{"compound": "a-Hf₀.₅Zr₀.₅O₂-coated a-SiO₂", "system": "O vacancy (charge -2; 5.6 Å into the amorphous Hf0.5Zr0.5O2 from the interface; nearest its centre are Zr at 1.9 Å, Zr at 2.1 Å and O at 2.2 Å) in a stack", "method": "PBEsol on HSE06 geometries", "remark": "atoms' shifts narrowly missed their lab check; one small model of the interface; includes a wider rearrangement of the stack", "initial-state Zr 3d binding energy shift due to the defect, for a single atom 1.9 Å from the defect centre [eV]": -0.95, "initial-state Zr 3d binding energy shift due to the defect, for a single atom 2.1 Å from the defect centre [eV]": -0.91, "initial-state O 1s binding energy shift due to the defect, for a single atom 2.2 Å from the defect centre [eV]": -0.25, "initial-state O 1s binding energy shift due to the defect, for a single atom 2.5 Å from the defect centre [eV]": -0.41, "initial-state Zr 3d binding energy shift due to the defect, for a single atom 2.6 Å from the defect centre [eV]": -0.69, "defect-induced ΔEB(O 1s) (initial state, one atom 2.7 Å from the defect center, lower of 2 distinct values there) [eV]": -0.43}